Simulation summary

Compound & Symmetry & System & Method & Remark & Substitution energy [eV] \\
\hline
Li2PbGeCl6 & R3, no. 146 & nickel dopant on a lithium site (site 1 of 2), 1 of 6 replaced & PBEsol & - & 4.0 \\
Cu2ZnGeTe4 & I-4, no. 82 & rhenium dopant on a copper site (site 2 of 2), 1 of 8 replaced & vdW-DF2 & doubtful: it includes the strain energy of another functional's geometry & 2.2 \\
TaW2 & I4/mmm, no. 139 & vanadium dopant on a tungsten site, 1 of 18 replaced & PET-OMat-S (machine-learned potential) & - & 0.2 \\
NiAuSn6 & C2/m, no. 12 & lead dopant on a tin site (site 3 of 4), 1 of 24 replaced & HSE06 & doubtful: it includes the strain energy of another functional's geometry & 0.2 \\
Sb4Te3 & R-3m & Y substituting for Sb (6-fold site), 1 in 16 & HSE06 & - & -3.7 \\
TiPt6Sn & P4/mmm & In substituting for Sn, 1 in 4 & HSE06 & doubtful: it includes the strain energy of another functional's geometry & -0.3 \\
1T-titanium diselenide & - & gold dopant on a titanium site, 1 of 9 replaced & rVV10 & - & 4.1 \\
Bi8Te3 & C2/m, no. 12 & tin dopant on a bismuth site (site 4 of 4), 1 of 24 replaced & rVV10 & doubtful & 0.4 \\
TiRuIrSn & I-4m2, no. 119 & zinc dopant on a tin site, 1 of 8 replaced & vdW-DF2 & doubtful: it includes the strain energy of another functional's geometry & -0.6 \\
PdSeO3 & - & P substituting for O (3-fold site) in a sheet, 1 in 18 & HSE06 & doubtful: it relaxed to a cell whose proportions differ from the given one's by over 8% & 0.8 \\
V7Ni6 & R-3m, no. 166 & hafnium dopant on a vanadium site (6-fold site), 1 of 28 replaced & r2SCAN & - & 0.8 \\
ZrMn6GaGe5 & P-6m2 & Al substituting for Ge (site 4 of 4), 1 in 15 & r²SCAN+rVV10 & - & 0.2 \\
Al3P2Sb & P3m1, no. 156 & arsenic dopant on a phosphorus site (site 1 of 2), 1 of 18 replaced & PBEsol & - & 0.2 \\
Mn2Ta2O7 & C2/m, no. 12 & phosphorus dopant on a tantalum site, 1 of 6 replaced & r²SCAN+rVV10 & not the ground state & 1.8 \\
SnSb2Te4 & R-3m & Cd substituting for Sb, 1 in 8 & optB88-vdW & doubtful: it includes the strain energy of another functional's geometry & -0.2 \\
thortveitite (scandium disilicate) & C2/m, no. 12 & tantalum dopant on a scandium site, 1 of 6 replaced & MS0 & doubtful: it includes the strain energy of another functional's geometry & 6.1 \\
beryllium diphosphide (BeP2) & C2/c, no. 15 & lithium dopant on a phosphorus site (site 4 of 5), 1 of 32 replaced & PET-OMat-S (machine-learned potential) & - & 2.0 \\
LaPdZnGe2 & I-4m2, no. 119 & indium dopant on a zinc site, 1 of 5 replaced & PBEsol & - & 0.5 \\
In2BNP2 & P3m1, no. 156 & silicon dopant on a boron site, 1 of 4 replaced & PBEsol & - & -0.5 \\
In2Au2Sn3 & I4mm, no. 107 & mercury dopant on an indium site (12-fold site), 1 of 10 replaced & MS-B86bl & doubtful: it includes the strain energy of another functional's geometry & 0.1 \\
Y3ScO6 & R-3, no. 148 & phosphorus dopant on an oxygen site (site 2 of 2), 1 of 24 replaced & HSE06 & - & 7.0 \\
Ga6AlP6As & R3m, no. 160 & indium dopant on a gallium site (site 3 of 6), 1 of 18 replaced & r2SCAN & - & 0.4 \\
Hg2Zn4S5Se & P3m1 & Ga substituting for Hg (site 1 of 2), 1 in 6 & LDA & doubtful: it includes the strain energy of another functional's geometry & -0.1 \\
MgAg6Bi & P-6m2, no. 187 & cadmium dopant on a silver site (site 2 of 2), 1 of 18 replaced & r²SCAN-L & doubtful: it includes the strain energy of another functional's geometry & -0.1 \\
SiSn & Pmna, no. 53 & aluminum dopant on a tin site, 1 of 16 replaced & PBEsol & - & -0.1 \\
B8 aluminum arsenide & - & gallium dopant on an aluminum site, 1 of 24 replaced & AM05 & doubtful: it includes the strain energy of another functional's geometry & 0.6 \\
KLi2As & Pmmn, no. 59 & zinc dopant on a lithium site, 1 of 32 replaced & LDA & doubtful: it includes the strain energy of another functional's geometry & 1.4 \\
Ba2LaRuO6 & P-1, no. 2 & scandium dopant on a barium site, 1 of 6 replaced & WC & not the ground state; doubtful: it includes the strain energy of another functional's geometry & 0.1 \\
Sr2HfPtO6 & C2/m & In substituting for Hf, 1 in 4 & MACE-MPA-0+D3(BJ) (machine-learned potential) & - & 7.1 \\
BaAuIn2Ge & I4mm, no. 107 & cadmium dopant on an indium site, 1 of 10 replaced & r²SCAN+D3(BJ)-ATM+SOC & doubtful: it includes the strain energy of another functional's geometry & 0.2 \\
Ti4Pt3 & R-3, no. 148 & manganese dopant on a titanium site (site 2 of 3), 1 of 16 replaced & r2SCAN & doubtful: the cells may be in different spin or electronic states, so their differences needn't come from the stated change & -0.2 \\
CrPt6In & P4/mmm & Mn substituting for Cr, 1 in 4 & BEEF-vdW & doubtful: it includes the strain energy of another functional's geometry & -0.6 \\